Calculated properties

crystal	symmetry	system	functional	remark	result	lab value
Sn2Pt5Ir	I4mm	(0 0 1) slab	r²SCAN	-	surface energy γ 1.32 J m-2	-
ThCr2Si2-type Ir2SmSi2	-	-	PBEsol	4f moments left out	total magnetic moment per atom 0.00 μB/atom	-
Al3GaZnRu3	P4mm	(0 0 1) slab	r²SCAN	on the Zn side of (001), nearest to Zn	r²SCAN barrier height Eb for dissociative chemisorption of gaseous H2 1.00 eV; r2SCAN transition-state energy for H2 dissociation 1.00 eV; r2SCAN dissociative adsorption energy of H2 (adjacent fragments) 0.20 eV	-
Ba4Ge4H	Pmmn	-	r2SCAN+rVV10	-	density ρ 5.24 g/cm³; energy relative to the most stable decomposition products 32 meV atom⁻¹; E_coh 3.74 eV per atom; N(EF) 0.38 per eV per atom	-
BeScSi	I41md	-	r²SCAN	-	total magnetic moment per atom 0.00 μB/atom	-
CuGaSe2, doped with 10^18.5 cm⁻³ Zn, grown at 600 °C with anion share 0.8 and copper share 0.3	-	-	VASP (PBEsol with hybrid band edges)	-	log10 of the p-type carrier density in 1/cm³ 17.08; log10 of the compensating charge concentration in cm⁻³ 20.22; thermodynamic supersaturation -0.577 eV	-
fluorite-type PbO2	-	-	PBE	-	formation energy from the elements -0.68 eV per atom	PbO2 (tetragonal, P42/mnm): formation enthalpy -277.4 kJ/mol, or -0.9584 eV/atom (298 K)
Hf2N2Po	P21/m	(1 0 0) slab	r2SCAN+rVV10	-	surface energy γ 0.86 J m-2	-
ScIr (B2) under conditions of iridium richness 0.67	-	-	PBE	-	surface energy (mean) 1.65 J m-2; average WF 2.96 eV	-
HfOsP	P-62m	-	r²SCAN	-	V/N 15.0 Å3/atom	-
Ti2SrBaO6	Fm-3m	-	r²SCAN	-	density ρ 5.60 g/cm³; energy relative to the most stable decomposition products 12 meV atom⁻¹; E_coh 6.44 eV per atom	-
Na2KBN2	I4/mmm	(1 0 1) slab	r2SCAN+rVV10	-	ionization energy 1.99 eV	-